Relaxed structures from a DFT study of interstitial O near the interface of SiO2 on the polar faces of GaN

They can include metastable forms and reference structures, such as a clean host or a free molecule. Learned potentials proposed many of the starting structures, and made any amorphous part.

A periodic cell (Ga79H6N75O74Si33, charge +1, net moment 1 μB), relaxed in r2SCAN:
267
Lattice="11.4786 0 0 -0.4415 11.4701 0 0.483 -0.349 25.1699" pbc="T T T"
N 2.296 8.851 0.442
N 8.455 7.203 0.513
N 4.594 11.116 0.589
N 9.383 4.181 0.695
N 6.251 4.885 0.745
N 3.228 5.736 0.704
N 0.119 6.476 0.711
N 5.41 8.022 0.675
N 1.014 3.466 0.845
N 10.704 9.56 0.828
N 7.72 10.363 0.841
N 1.879 0.454 0.864
N 10.318 1.189 0.903
N 7.199 1.927 0.892
N 4.112 2.725 0.968
Ga 10.253 7.731 1.245
Ga 4.073 9.354 1.206
Ga 3.717 0.882 1.332
Ga 8.018 5.431 1.261
Ga 1.882 7.059 1.253
Ga 7.197 8.555 1.316
Ga 1.021 10.085 1.325
Ga 6.754 0.116 1.374
Ga 8.979 2.429 1.428
Ga 2.766 3.999 1.425
Ga 11.125 4.735 1.352
Ga 5.001 6.211 1.357
Ga 0.563 1.705 1.503
Ga 5.884 3.186 1.518
Ga 9.454 10.891 1.488
N 1.907 7.041 3.238
N 10.259 7.77 3.239
N 4.099 9.315 3.212
N 6.759 0.117 3.341
N 3.685 0.884 3.325
N 11.156 4.714 3.313
N 8.069 5.487 3.253
N 4.996 6.254 3.302
N 7.198 8.533 3.274
N 1.028 10.064 3.286
N 0.59 1.673 3.425
N 8.96 2.428 3.384
N 5.879 3.183 3.434
N 2.775 3.972 3.363
N 9.425 10.842 3.414
Ga 9.385 4.228 3.95
Ga 3.226 5.766 3.928
Ga 0.131 6.515 3.882
Ga 8.515 7.253 3.921
Ga 5.421 8.047 3.906
Ga 2.358 8.809 3.916
Ga 10.748 9.535 3.934
Ga 4.552 11.075 3.945
Ga 1.922 0.372 3.957
Ga 10.296 1.164 4.019
Ga 7.202 1.893 4.002
Ga 4.094 2.672 3.985
Ga 1.01 3.469 3.989
Ga 6.323 4.99 3.962
Ga 7.643 10.312 3.959
N 1.913 0.371 5.921
N 7.197 1.9 5.947
N 4.1 2.678 5.943
N 1.017 3.449 5.929
N 9.39 4.219 5.906
N 6.32 4.984 5.913
N 3.248 5.752 5.877
N 0.149 6.508 5.858
N 8.523 7.259 5.892
N 5.442 8.039 5.887
N 2.368 8.816 5.883
N 10.762 9.549 5.892
N 7.654 10.312 5.925
N 4.564 11.077 5.918
N 10.305 1.149 5.973
Ga 3.674 0.88 6.54
Ga 8.961 2.431 6.542
Ga 5.879 3.199 6.543
Ga 2.778 3.983 6.529
Ga 11.163 4.723 6.505
Ga 5.003 6.255 6.542
Ga 1.927 7.025 6.483
Ga 10.298 7.777 6.503
Ga 7.206 8.532 6.544
Ga 9.433 10.807 6.537
Ga 6.772 0.115 6.556
Ga 0.61 1.658 6.558
Ga 8.072 5.481 6.56
Ga 4.128 9.3 6.554
Ga 1.033 10.065 6.554
N 1.961 7.028 8.416
N 6.788 0.117 8.527
N 3.679 0.881 8.502
N 0.631 1.652 8.537
N 8.954 2.416 8.485
N 5.877 3.2 8.501
N 2.763 3.999 8.474
N 11.159 4.705 8.454
N 8.06 5.459 8.527
N 5.02 6.248 8.512
N 10.308 7.78 8.455
N 7.228 8.532 8.527
N 4.15 9.3 8.543
N 1.04 10.069 8.54
N 9.458 10.793 8.503
Ga 10.295 1.141 9.044
Ga 0.194 6.504 8.979
Ga 7.191 1.922 9.139
Ga 4.08 2.71 9.052
Ga 1.017 3.474 9.121
Ga 9.404 4.187 9.122
Ga 8.567 7.232 9.102
Ga 2.357 8.774 9.129
Ga 7.696 10.326 9.136
Ga 4.574 11.112 9.126
Ga 1.948 0.365 9.185
Ga 6.29 4.96 9.216
Ga 3.248 5.761 9.155
Ga 5.474 8 9.153
Ga 10.771 9.52 9.194
N 0.271 6.5 10.849
N 4.021 2.742 10.941
N 10.296 1.137 10.958
N 7.161 1.913 11.103
N 0.96 3.471 11.141
N 9.397 4.16 11.076
N 3.273 5.77 11.079
N 8.585 7.195 11.061
N 2.399 8.788 11.085
N 7.754 10.339 11.12
N 4.569 11.13 11.131
N 6.245 4.931 11.238
N 5.511 8.022 11.208
N 10.813 9.454 11.221
N 1.969 0.388 11.274
Ga 0.549 1.642 11.493
Ga 4.151 9.318 11.473
Ga 11.135 4.839 11.591
Ga 10.398 7.572 11.639
Ga 7.327 8.516 11.594
Ga 6.819 0.125 11.734
Ga 3.778 1.037 11.743
Ga 8.963 2.376 11.694
Ga 5.754 3.098 11.72
Ga 8.051 5.411 11.728
Ga 2.768 4.011 11.764
Ga 1.932 6.986 11.779
Ga 9.561 10.845 11.754
Ga 1.103 10.014 11.906
Ga 4.945 6.237 11.964
O 10.639 6.05 13.044
O 4.891 2.049 13.222
H 2.732 3.986 13.287
H 1.723 6.925 13.289
O 10.723 -0.008 13.355
O 8.898 1.925 13.449
O 8.049 8.829 13.411
O 8.157 5.43 13.525
O 6.183 11.223 13.493
O 1.448 9.761 13.654
O 4.806 6.406 13.785
Si 9.585 5.62 14.227
Si 9.781 0.897 14.324
O 7.06 8.973 14.3
Si 4.887 2.531 14.802
Si 6.909 10.66 14.781
O 6.034 3.696 14.853
O 10.043 4.253 14.933
O 3.259 8.197 14.883
Si 2.346 9.535 14.955
O 3.396 10.791 15.029
O 8.773 -0.164 15.081
Si 3.953 6.75 15.123
O 3.433 3.051 15.256
O 9.63 6.855 15.281
O 10.662 1.721 15.401
O 2.792 5.617 15.358
O 0.922 3.67 15.687
O 5.284 1.342 15.817
Si 10.858 3.253 15.911
Si 2.447 4.144 15.938
O 7.407 5.827 16.04
O 5.885 10.459 15.981
Si 4.916 -0.203 16.133
Si 6.76 4.323 16.169
O 1.49 9.516 16.31
O 4.822 6.843 16.531
Si 8.546 6.929 16.471
O 7.842 3.254 16.706
O 8.178 8.505 16.694
O 10.477 9.874 16.886
O 5.596 4.477 17.288
O 10.294 3.344 17.443
O 2.628 4.139 17.522
Si 0.475 9.601 17.54
Si 9.015 9.632 17.541
O 3.938 10.972 17.607
O 8.09 10.939 17.729
Si 5.269 5.972 17.854
O 9.145 6.458 17.892
Si 8.774 3.182 18.044
O 0.502 8.188 18.344
O 0.891 10.82 18.545
O 6.614 6.447 18.676
O 8.535 1.801 18.834
Si 2.743 4.896 18.932
O 4.057 5.857 18.909
Si 7.976 0.297 19.021
Si 4.813 -0.126 19.13
O 6.382 0.231 19.104
O 8.321 4.353 19.08
Si 8.136 5.966 19.076
O 9.365 9.176 19.055
O 1.449 5.826 19.2
O 4.027 1.242 19.463
Si 0.977 7.312 19.624
O 2.882 3.706 19.996
Si 1.166 -0.114 20.08
O 4.006 10.06 20.062
O 1.607 1.431 20.305
O 2.25 8.056 20.283
Si 3.071 2.161 20.394
Si 9.409 10.103 20.398
O 8.111 11.065 20.371
O 8.594 6.612 20.472
O 10.663 11.116 20.493
O 11.222 7.129 20.674
Si 2.839 9.391 20.981
O 1.652 10.487 21.075
Si 9.762 7.36 21.318
O 9.471 8.947 21.509
O 3.837 2.26 21.812
O 5.359 0.091 22.295
O 3.234 8.967 22.502
Si 4.802 1.491 22.84
O 9.661 6.743 22.836
O 5.733 8.964 23.38
O 4.943 4.504 23.475
O 11.068 4.572 23.529
O 1.123 7.628 23.503
O 6.015 2.246 23.617
O 9.778 2.216 23.612
O 8.367 4.407 23.627
O 2.336 5.03 23.55
O 6.97 6.561 23.649
O 1.133 1.186 23.732
Ga 5.596 10.708 23.738
O 7.785 -0.25 23.792
O 4.266 6.925 23.796
O 8.314 8.63 23.84
Si 2.272 8.693 23.799
O 9.911 10.648 23.82
Ga 0.767 5.879 23.917
Si 8.524 7.044 23.946
O 1.584 10.176 23.899
O 3.72 0.948 23.991
Si 9.794 3.756 24.037
Ga 6.607 4.014 23.966
Ga 10.864 0.887 24.096
Si 3.784 5.387 24.073
Si 5.733 7.566 24.07
Si 8.443 10.168 24.239
Si 2.298 0.25 24.274
H 7.653 1.548 25.035
H 1.505 3.056 24.991
H 11.139 9.336 24.982
H 4.698 2.405 25.124

A periodic cell (Ga79H6N75O74Si33, charge +1, net moment 1 μB), relaxed in r2SCAN:
267
Lattice="11.4786 0 0 -0.4415 11.4701 0 0.483 -0.349 25.1699" pbc="T T T"
N 2.29 8.843 0.439
N 8.447 7.196 0.511
N 4.583 11.106 0.599
N 9.368 4.177 0.701
N 6.236 4.877 0.745
N 3.211 5.729 0.716
N 0.105 6.475 0.715
N 5.399 8.006 0.685
N 1.876 0.455 0.849
N 0.998 3.464 0.846
N 10.697 9.557 0.828
N 7.711 10.346 0.843
N 10.302 1.182 0.907
N 7.184 1.919 0.895
N 4.097 2.719 0.964
Ga 10.24 7.729 1.248
Ga 4.061 9.342 1.211
Ga 3.708 0.877 1.337
Ga 8.001 5.427 1.261
Ga 1.867 7.057 1.258
Ga 7.186 8.542 1.319
Ga 1.016 10.084 1.314
Ga 6.746 0.106 1.375
Ga 8.964 2.425 1.428
Ga 2.75 3.993 1.43
Ga 11.109 4.734 1.354
Ga 4.985 6.199 1.367
Ga 0.552 1.699 1.492
Ga 5.867 3.181 1.518
Ga 9.442 10.883 1.489
N 1.884 7.041 3.247
N 10.237 7.769 3.245
N 4.079 9.311 3.22
N 6.739 0.113 3.342
N 3.668 0.885 3.326
N 11.133 4.718 3.317
N 8.045 5.49 3.256
N 4.972 6.252 3.313
N 7.176 8.53 3.278
N 1.008 10.063 3.283
N 0.571 1.673 3.418
N 8.937 2.432 3.386
N 5.855 3.186 3.436
N 2.754 3.974 3.368
N 9.405 10.838 3.419
Ga 1.902 0.372 3.949
Ga 3.202 5.768 3.941
Ga 0.108 6.516 3.893
Ga 8.491 7.255 3.926
Ga 5.401 8.045 3.916
Ga 2.337 8.807 3.921
Ga 10.729 9.533 3.939
Ga 10.275 1.166 4.009
Ga 7.176 1.892 3.997
Ga 4.07 2.674 3.989
Ga 0.987 3.471 3.987
Ga 9.361 4.235 3.951
Ga 6.301 4.992 3.97
Ga 7.621 10.308 3.962
Ga 4.532 11.073 3.95
N 1.888 0.374 5.911
N 7.159 1.904 5.94
N 4.066 2.687 5.947
N 0.988 3.456 5.925
N 9.357 4.239 5.909
N 6.288 4.995 5.925
N 3.213 5.761 5.895
N 0.116 6.511 5.876
N 8.49 7.268 5.899
N 5.416 8.044 5.9
N 2.341 8.816 5.895
N 10.735 9.546 5.908
N 7.623 10.314 5.928
N 4.535 11.08 5.925
N 10.275 1.158 5.965
Ga 3.645 0.887 6.541
Ga 0.586 1.664 6.541
Ga 8.922 2.445 6.516
Ga 5.846 3.207 6.54
Ga 2.743 3.99 6.542
Ga 11.135 4.721 6.518
Ga 1.89 7.029 6.505
Ga 10.256 7.77 6.516
Ga 1.012 10.075 6.547
Ga 9.4 10.818 6.524
Ga 6.743 0.12 6.561
Ga 8.037 5.5 6.577
Ga 4.969 6.265 6.562
Ga 7.178 8.538 6.566
Ga 4.101 9.302 6.567
N 8.902 2.443 8.448
N 1.903 7.038 8.448
N 6.757 0.124 8.532
N 3.64 0.895 8.503
N 0.603 1.655 8.507
N 5.837 3.215 8.495
N 2.717 4.008 8.491
N 11.129 4.696 8.471
N 8.015 5.497 8.55
N 4.972 6.266 8.536
N 10.244 7.766 8.491
N 7.194 8.547 8.549
N 1.011 10.088 8.543
N 9.425 10.815 8.495
N 4.114 9.304 8.558
Ga 10.262 1.186 8.99
Ga 0.139 6.495 9.013
Ga 7.153 1.938 9.124
Ga 4.045 2.723 9.053
Ga 0.982 3.444 9.149
Ga 9.353 4.206 9.105
Ga 2.32 8.788 9.137
Ga 10.733 9.517 9.092
Ga 4.537 11.123 9.121
Ga 1.907 0.396 9.198
Ga 6.244 4.972 9.219
Ga 3.199 5.77 9.179
Ga 8.495 7.26 9.203
Ga 5.453 8.016 9.201
Ga 7.667 10.332 9.164
N 10.23 1.296 10.87
N 3.99 2.77 10.941
N 0.196 6.454 10.885
N 9.332 4.21 11.048
N 7.113 1.948 11.085
N 3.199 5.785 11.111
N 2.346 8.807 11.104
N 7.761 10.366 11.129
N 4.526 11.144 11.116
N 0.941 3.394 11.179
N 6.173 4.941 11.24
N 8.458 7.213 11.19
N 5.488 8.046 11.23
N 10.811 9.776 11.155
N 1.959 0.453 11.282
Ga 4.136 9.327 11.477
Ga 11.123 4.714 11.571
Ga 6.783 0.156 11.714
Ga 0.445 1.586 11.701
Ga 8.886 2.454 11.681
Ga 5.711 3.116 11.729
Ga 9.445 11.112 11.698
Ga 3.784 1.077 11.758
Ga 2.729 4.006 11.793
Ga 7.95 5.395 11.765
Ga 1.851 6.996 11.806
Ga 10.242 7.193 11.845
Ga 7.276 8.608 11.914
Ga 4.893 6.267 11.964
Ga 1.29 10.156 11.987
O 10.572 8.983 12.258
O 10.653 5.807 13.114
O 10.966 0.367 13.167
O 4.88 2.032 13.212
H 2.72 3.931 13.316
H 1.606 6.98 13.311
O 8.94 1.977 13.436
O 6.655 -0.179 13.451
O 8.161 5.219 13.547
O 7.38 8.911 13.703
O 1.503 9.834 13.716
O 4.803 6.345 13.785
Si 9.832 0.927 14.275
Si 9.558 5.45 14.292
Si 7.083 10.341 14.418
O 8.525 11.094 14.718
Si 4.953 2.412 14.827
O 6.062 3.614 14.886
O 3.174 8.06 14.882
Si 2.427 9.489 14.987
O 3.594 10.622 14.983
O 10.051 4.152 15.064
Si 3.937 6.649 15.12
O 9.61 6.768 15.235
O 3.493 2.897 15.321
O 2.811 5.471 15.311
O 10.603 1.63 15.5
O 0.961 3.503 15.7
O 6.139 10.25 15.741
O 5.436 1.195 15.759
Si 2.485 4.012 15.937
Si 10.893 3.15 16.005
O 7.39 5.795 16.027
Si 4.766 11.075 16.014
Si 6.782 4.274 16.189
O 1.567 9.536 16.334
Si 8.535 6.91 16.433
O 4.794 6.763 16.528
O 8.222 8.493 16.645
O 7.896 3.247 16.742
O 10.522 9.849 16.863
O 5.619 4.422 17.311
O 10.355 3.28 17.537
O 2.638 4.099 17.517
Si 0.51 9.57 17.532
Si 9.044 9.621 17.499
O 4.241 10.786 17.509
O 8.131 10.946 17.693
Si 5.277 5.92 17.857
O 9.136 6.429 17.855
Si 8.811 3.162 18.092
O 0.531 8.145 18.32
O 0.928 10.778 18.544
O 6.619 6.419 18.667
O 8.564 1.783 18.873
Si 2.759 4.85 18.926
O 4.069 5.814 18.917
Si 4.882 -0.206 19.047
Si 8.017 0.273 19.015
O 9.393 9.159 19.018
O 8.353 4.342 19.111
Si 8.148 5.953 19.06
O 6.428 0.231 19.158
O 1.466 5.778 19.204
O 4.001 1.134 19.3
Si 0.999 7.273 19.61
O 2.923 3.639 19.959
O 4.029 10.015 20.018
Si 1.202 -0.153 20.073
O 1.647 1.389 20.288
Si 3.13 2.081 20.299
O 2.271 8.021 20.264
Si 9.447 10.07 20.37
O 8.151 11.027 20.355
O 8.607 6.613 20.45
O 10.699 11.083 20.482
O 11.241 7.093 20.661
Si 2.871 9.355 20.956
O 1.686 10.451 21.069
Si 9.781 7.336 21.305
O 9.509 8.923 21.49
O 3.951 2.181 21.684
O 5.351 0.025 22.322
O 3.247 8.923 22.484
Si 4.83 1.458 22.809
O 9.66 6.723 22.826
O 5.735 8.941 23.398
O 4.913 4.452 23.505
O 11.061 4.564 23.542
O 1.115 7.63 23.506
O 6.043 2.218 23.584
O 9.764 2.208 23.621
O 8.358 4.401 23.633
O 2.32 5.024 23.559
O 1.115 1.178 23.73
O 6.968 6.543 23.653
O 7.784 -0.263 23.803
O 4.27 6.894 23.798
O 8.32 8.617 23.827
Si 2.279 8.687 23.782
O 9.91 10.634 23.826
Ga 5.597 10.68 23.766
Ga 0.754 5.881 23.918
Si 8.523 7.03 23.937
O 1.62 10.181 23.879
O 3.699 1.001 23.953
Si 9.784 3.749 24.043
Ga 6.598 3.989 23.96
Ga 10.85 0.877 24.096
Si 3.77 5.366 24.084
Si 5.73 7.542 24.08
Si 8.442 10.152 24.238
Si 2.302 0.26 24.255
H 7.636 1.539 25.038
H 1.491 3.062 24.992
H 11.126 9.33 24.981
H 4.662 2.398 25.119

A periodic cell (Ga79H6N75O74Si33, charge +1, net moment 1 μB), relaxed in r2SCAN:
267
Lattice="11.4786 0 0 -0.4415 11.4701 0 0.483 -0.349 25.1699" pbc="T T T"
N 2.292 8.865 0.431
N 8.453 7.223 0.505
N 4.59 11.128 0.594
N 9.375 4.202 0.696
N 6.245 4.904 0.737
N 3.219 5.753 0.71
N 0.111 6.496 0.713
N 5.405 8.031 0.677
N 1.885 0.479 0.847
N 1.006 3.489 0.846
N 10.705 9.58 0.823
N 7.718 10.368 0.834
N 10.31 1.204 0.903
N 7.193 1.942 0.885
N 4.104 2.742 0.955
Ga 10.248 7.753 1.248
Ga 4.065 9.364 1.21
Ga 3.718 0.901 1.337
Ga 8.011 5.453 1.263
Ga 1.873 7.079 1.258
Ga 7.192 8.565 1.32
Ga 1.022 10.107 1.318
Ga 6.756 0.129 1.373
Ga 8.972 2.45 1.426
Ga 2.759 4.017 1.432
Ga 11.116 4.757 1.359
Ga 4.993 6.224 1.364
Ga 0.56 1.724 1.492
Ga 5.878 3.205 1.51
Ga 9.45 10.904 1.486
N 1.894 7.064 3.242
N 10.248 7.794 3.241
N 4.088 9.333 3.215
N 6.751 0.137 3.334
N 3.682 0.907 3.318
N 11.145 4.744 3.319
N 8.058 5.517 3.255
N 4.984 6.276 3.306
N 7.187 8.553 3.276
N 1.02 10.084 3.281
N 0.584 1.698 3.413
N 8.95 2.457 3.379
N 5.871 3.211 3.424
N 2.768 3.999 3.368
N 9.416 10.86 3.411
Ga 1.916 0.394 3.945
Ga 3.214 5.797 3.941
Ga 0.118 6.545 3.896
Ga 8.507 7.282 3.934
Ga 5.412 8.067 3.917
Ga 2.348 8.828 3.927
Ga 10.739 9.556 3.944
Ga 4.545 11.094 3.948
Ga 10.286 1.187 4.003
Ga 7.19 1.917 3.996
Ga 4.09 2.696 3.982
Ga 0.999 3.494 3.989
Ga 9.372 4.258 3.955
Ga 6.312 5.017 3.97
Ga 7.633 10.332 3.961
N 1.907 0.393 5.899
N 10.289 1.178 5.947
N 7.179 1.928 5.935
N 4.096 2.707 5.932
N 1.004 3.481 5.927
N 9.373 4.261 5.912
N 6.304 5.021 5.922
N 3.23 5.795 5.892
N 0.128 6.547 5.875
N 8.512 7.298 5.907
N 5.429 8.065 5.896
N 2.354 8.83 5.897
N 10.748 9.571 5.908
N 7.636 10.338 5.92
N 4.551 11.098 5.917
Ga 3.664 0.91 6.531
Ga 0.597 1.675 6.528
Ga 8.945 2.46 6.519
Ga 5.873 3.233 6.546
Ga 2.777 4.015 6.515
Ga 11.151 4.761 6.513
Ga 1.897 7.049 6.525
Ga 10.276 7.804 6.547
Ga 9.411 10.843 6.527
Ga 6.759 0.144 6.56
Ga 8.053 5.527 6.576
Ga 4.988 6.29 6.572
Ga 7.188 8.566 6.564
Ga 4.114 9.322 6.569
Ga 1.028 10.094 6.55
N 8.935 2.452 8.449
N 2.776 4.034 8.447
N 6.772 0.15 8.521
N 3.667 0.92 8.485
N 0.617 1.659 8.485
N 5.878 3.245 8.5
N 11.153 4.746 8.464
N 8.038 5.527 8.547
N 4.998 6.288 8.549
N 1.903 7.045 8.479
N 10.27 7.816 8.531
N 7.196 8.576 8.539
N 1.041 10.103 8.529
N 9.428 10.844 8.481
N 4.125 9.32 8.553
Ga 10.28 1.192 9.02
Ga 4.083 2.744 9.043
Ga 1.032 3.472 9.048
Ga 7.184 1.955 9.133
Ga 9.376 4.221 9.083
Ga 0.144 6.524 9.077
Ga 4.555 11.14 9.114
Ga 1.941 0.403 9.178
Ga 6.279 4.999 9.245
Ga 3.224 5.784 9.183
Ga 8.493 7.297 9.179
Ga 5.462 8.043 9.218
Ga 2.337 8.802 9.155
Ga 10.758 9.609 9.15
Ga 7.678 10.358 9.17
N 10.285 1.213 10.926
N 4.044 2.78 10.927
N 1.023 3.437 10.987
N 9.367 4.193 10.997
N 0.131 6.514 11.03
N 7.161 1.957 11.09
N 3.222 5.792 11.116
N 2.36 8.796 11.113
N 7.749 10.384 11.118
N 4.539 11.16 11.092
N 8.495 7.296 11.205
N 10.809 9.587 11.168
N 1.972 0.419 11.273
N 6.258 4.983 11.291
N 5.484 8.07 11.252
Ga 0.544 1.667 11.49
Ga 11.162 4.693 11.516
Ga 10.303 7.788 11.474
Ga 4.119 9.357 11.492
Ga 6.799 0.165 11.7
Ga 3.787 1.076 11.73
Ga 8.953 2.428 11.695
Ga 5.762 3.133 11.728
Ga 9.526 10.944 11.729
Ga 2.749 4 11.754
Ga 8.087 5.443 11.752
Ga 1.883 7.003 11.848
Ga 7.253 8.659 11.922
Ga 1.098 10.067 11.916
Ga 4.917 6.283 11.977
O 4.915 2.06 13.197
O 10.744 0.106 13.31
H 2.681 3.869 13.27
O 11.189 4.498 13.313
H 1.66 6.902 13.357
O 6.124 11.252 13.424
O 8.957 2.055 13.477
O 8.52 5.154 13.506
O 7.442 8.981 13.718
O 1.4 9.707 13.656
O 4.769 6.36 13.806
Si 9.956 4.991 14.167
Si 9.738 0.91 14.328
O 10.386 6.678 14.39
Si 6.993 10.372 14.454
Si 4.976 2.421 14.808
O 6.141 3.581 14.892
O 3.133 8.074 14.943
O 8.292 11.246 14.935
Si 2.313 9.474 14.951
O 3.438 10.656 14.965
Si 3.894 6.656 15.138
O 3.521 2.942 15.287
O 2.762 5.48 15.339
O 9.685 7.424 15.285
O 10.568 1.673 15.5
O 10.017 4.339 15.61
O 5.391 1.172 15.735
O 5.97 10.175 15.709
O 0.972 3.452 15.896
O 7.513 5.775 15.907
Si 2.501 4.005 15.968
Si 4.64 11.064 15.984
Si 10.905 3.092 16.204
Si 6.868 4.253 16.181
O 1.434 9.536 16.294
O 4.785 6.753 16.537
Si 8.499 6.934 16.462
O 8.099 8.483 16.731
O 7.929 3.217 16.817
O 10.411 9.867 16.899
O 5.707 4.455 17.288
O 2.804 4.087 17.529
Si 0.423 9.593 17.525
Si 8.941 9.64 17.548
O 4.132 10.807 17.494
O 10.373 3.048 17.747
O 9.184 6.405 17.819
O 8.021 10.95 17.767
Si 5.304 5.925 17.854
Si 8.796 3.095 18.199
O 0.471 8.175 18.331
O 0.859 10.806 18.526
O 6.68 6.444 18.607
Si 2.8 4.86 18.929
Si 4.773 -0.179 19.027
O 8.421 1.772 19.02
O 4.143 5.788 18.965
Si 7.906 0.248 19.106
O 1.498 5.807 19.097
Si 8.19 5.955 19.052
O 9.308 9.151 19.05
O 6.32 0.203 19.207
O 8.386 4.352 19.151
O 3.924 1.185 19.258
Si 0.988 7.268 19.576
O 2.84 3.664 19.994
O 3.904 10.068 20.016
Si 1.119 -0.147 20.063
O 1.607 1.375 20.323
Si 3.073 2.1 20.3
O 2.259 7.996 20.251
O 8.627 6.646 20.43
Si 9.39 10.073 20.394
O 8.049 10.969 20.428
O 10.597 11.146 20.432
O 11.255 7.036 20.647
Si 2.784 9.356 20.951
O 1.538 10.386 21.058
Si 9.81 7.335 21.303
O 9.581 8.927 21.5
O 3.932 2.181 21.665
O 5.376 0.054 22.316
O 3.211 8.95 22.471
Si 4.821 1.479 22.793
O 9.661 6.729 22.823
O 5.724 8.963 23.386
O 4.918 4.473 23.497
O 11.069 4.58 23.533
O 1.102 7.651 23.507
O 9.767 2.228 23.619
O 6.031 2.255 23.556
O 8.366 4.419 23.62
O 2.325 5.046 23.554
O 6.973 6.566 23.647
O 1.122 1.207 23.73
O 7.785 -0.241 23.797
O 4.277 6.912 23.785
O 8.323 8.642 23.807
Si 2.263 8.71 23.785
Ga 5.6 10.699 23.774
O 9.912 10.661 23.814
O 3.705 1.006 23.938
Ga 0.756 5.898 23.92
Si 8.529 7.056 23.933
O 1.607 10.205 23.881
Si 9.791 3.77 24.039
Ga 6.608 4.029 23.957
Ga 10.856 0.901 24.096
Si 3.772 5.389 24.083
Si 5.733 7.566 24.074
Si 8.446 10.175 24.233
Si 2.302 0.282 24.258
H 7.655 1.559 25.029
H 1.497 3.09 24.991
H 11.136 9.352 24.976
H 4.664 2.422 25.109
